Calculated properties

Crystal  Space group  Case  Functional  Remark  Result
tetragonal ordered Cd0.5Zn0.5S  P-4m2, #115  -  r²SCAN  -  formation energy per atom -0.9 eV atom⁻¹
Na2CuF4  P21/c  (010) surface, 13.8 Å film  r²SCAN  -  mean nearest-neighbour distance 2.004 Å; slab thickness between the outermost nuclei 12.67 Å; shortest interatomic contact 1.899 Å
(11-20) rhombohedral Ba2MgAu surface  R3m, #160  d_slab = 9.5 Å  r2SCAN+SOC  -  calculated Eg 0.0 eV
(110) orthorhombic Mn2PtPd surface  Pmmm, #47  d_slab = 8.9 Å  MS1  not the ground state  electronic density of states near the Fermi level (within about 0.2 eV) 0.370 states/eV per atom; spin polarisation in the vicinity of the Fermi level -28.71 %; maximum local spin moment 4.211 μB
LaZrNi8B2  P6/mmm  neutral B vacancy, 36-atom cell  r2SCAN+rVV10  -  electronic density of states near the Fermi level (within about 0.4 eV) 0.593 states/eV per atom
hexagonal WMo2CrN4  P-6m2, #187  C substitutional on N (next to 3 Mo and 3 W), substituted fraction x = 1/16  PBEsol  -  electronic density of states near the Fermi level (within about 0.4 eV) 0.515 states/eV per atom
tetragonal Pt9Sn2Sb  P4/mmm, #123  neutral Sn interstitial, 24-atom host supercell  r²SCAN  -  electronic density of states near the Fermi level (within about 0.4 eV) 0.538 states/eV per atom
(110) tetragonal ordered PdIn0.5Al0.5 surface  P4/mmm, #123  d_slab = 13.0 Å  HISS  doubtful  work function 4.7 eV
trigonal GaAl5P4As2  P3m1, #156  Zn substitutional on Al (site 1 of 5), 5% Zn-doped  r2SCAN+D3(BJ)-ATM  doubtful: the moment doesn't fit the electron count, so bands are partly filled on this k-mesh  total spin magnetic moment of the cell 0.552 μB; maximum local spin moment 0.056 μB
YSc2Al  P4/mmm  neutral Al-on-Y antisite, 32-atom cell, from the pure elements  r²SCAN  -  defect formation enthalpy ΔHf -0.2 eV
AlSnS2  I4/mcm  (100) surface, 15.6 Å film  r2SCAN+SOC  -  electronic density of states near the Fermi level (within about 0.2 eV) 0.149 states/eV per atom
(100) tetragonal ordered In0.8Al0.2Sb surface  I-4m2, #119  d_slab = 4.6 Å  PET-OMat-S (machine-learned potential)  -  specific surface energy 0.3 J m⁻²
(010) monoclinic SbAs2Se6 surface  C2/c, #15  d_slab = 10.4 Å  HSE06  -  electronic density of states near the Fermi level (within about 0.2 eV) 0.282 states/eV per atom
hexagonal Zr5AlSb3  P63/mcm, #193  -  r²SCAN  -  a-axis length 8.688 Å; length of lattice vector c 5.846 Å
orthorhombic Sr2SnO4  Cmce, #64  Hf substitutional on Sn, substituted fraction x = 1/4  HSE06  -  substitution energy E_sub -5.8 eV
NbSeI3  C2/c  As substituting for Se, 1 in 8  HSE06+D3  -  calculated widest gap in the density of states around EF 1.058 eV; calculated gap between the highest occupied and lowest unoccupied levels 1.058 eV; total spin magnetic moment of the cell 1 μB; maximum local spin moment 0.390 μB